Computed values

According to SG4, RbNaNb2O6 in Pm, #6 (remark: doubtful: the cell's symmetry or starting geometry may have kept it from a lower structure) has a hole mass (harmonic mean over directions) of 1.544 m_e.
At the rVV10 level, Zn3Ga3Te2SeI3 in P31m shows a hole mass (harmonic mean over directions) of 0.185 m_e, a shear modulus (Hill average) of 12.36 GPa, a Young's modulus (Hill average) of 31.60 GPa, an elastic constant C11 of 55.36 GPa and an elastic constant C12 of 15.88 GPa.
At the PBEsol level, Pb2Sn2HgSe5 in Cm (remark: doubtful: the gap is so narrow that the bands may be inverted) shows a hole mass (harmonic mean over directions) of 0.275 m_e.
At the r2SCAN level, CsK3Au2Bi2 in Pm, #6 (remark: doubtful) shows a hole mass (harmonic mean over directions) of 1.935 m_e.
According to HSE06, In4NPAs2 in I-4 (remark: doubtful: the gap is so narrow that the bands may be inverted) has a hole mass (harmonic mean over directions) of 0.070 m_e.
At the r2SCAN level, SrCu2O4 in Pmna, #53 (remark: doubtful: two programs disagree under PBEsol) shows a hole mass (harmonic mean over directions) of 2.046 m_e.
According to r2SCAN, Ba2B2S5 in P1, #1 has a hole mass (harmonic mean over directions) of 1.147 m_e and a highest zone-centre vibration of the computed cell of 926.5 cm⁻¹.
According to WC, LiRbHgTe in F-43m, #216 has a hole mass (harmonic mean over directions) of 0.538 m_e.
According to r2SCAN+D3(BJ)-ATM, Cd3In3P3SeS2 in Cm has a hole mass (harmonic mean over directions) of 0.207 m_e, a highest zone-centre vibration of the computed cell of 352.6 cm⁻¹ and an energy of mixing from CdInPS and CdInPSe in the R3m structure of -0.156 meV/atom.
According to HSE06, Ga3AlP2Sb2 in R3m, #160 (remark: doubtful: the gap is so narrow that the bands may be inverted) has a hole mass (harmonic mean over directions) of 0.164 m_e.
At the TASK level, CuAlSnS4 in I-4, #82 shows a hole mass (harmonic mean over directions) of 1.301 m_e.
According to mTASK, Cs2MoOBr5 in I4mm, #107 has a hole mass (harmonic mean over directions) of 3.244 m_e and a largest spin moment on one atom of 1.042 μB.
At the r2SCAN level, Al2BN2P in Imm2, #44 shows a hole mass (harmonic mean over directions) of 0.450 m_e.
At the PBEsol level, Lu2S2O6ClF in Pm, #6 (remark: doubtful) shows a hole mass (harmonic mean over directions) of 3.675 m_e.
At the EV93 level, Cs2SiAsP in Ima2 shows a hole mass (harmonic mean over directions) of 0.886 m_e.
At the MS0 level, Al2InB2As5 in Cm, #8 shows a hole mass (harmonic mean over directions) of 0.336 m_e and an energy of mixing from Al3B2As5 and In3B2As5 in the Imm2 structure of 5.918 meV/atom.
At the r2SCAN level, SnSb4Te7 in P-3m1 (remark: doubtful: the gap is so narrow that the bands may be inverted) shows a hole mass (harmonic mean over directions) of 0.072 m_e.
According to r2SCAN, Cs2LiGaCl6 in P-3m1, #164 has a hole mass (harmonic mean over directions) of 2.137 m_e.
At the HSE06 level, Ag2ZnTiS3Te in Cm (remark: doubtful) shows a hole mass (harmonic mean over directions) of 1.074 m_e.
At the PBEsol level, Ra2SrS3 in Immm (remark: doubtful) shows a hole mass (harmonic mean over directions) of 0.678 m_e.
According to r2SCAN, MgPb3S4 in C2/m, #12 has a hole mass (harmonic mean over directions) of 0.247 m_e.
At the LDA level, Sn3Pb5O12 in P1, #1 (remark: doubtful) shows a hole mass (harmonic mean over directions) of 1.907 m_e.
According to HLE16, Mg2SiTe2Se2 in Fmm2, #42 has a hole mass (harmonic mean over directions) of 1.354 m_e.
At the PBEsol level, AgBiOSe in P4/nmm, #129 shows a hole mass (harmonic mean over directions) of 0.361 m_e, a shear modulus (Hill average) of 37.15 GPa, a Young's modulus (Hill average) of 97.06 GPa, an elastic constant C11 of 141.9 GPa and an elastic constant C12 of 78.07 GPa.